formula	space group	method	remark	calculated band gap E_g [eV]
calcium chromium niobium oxide Ca₂CrNbO₆	No. 14	HSE12	not the ground state	4.24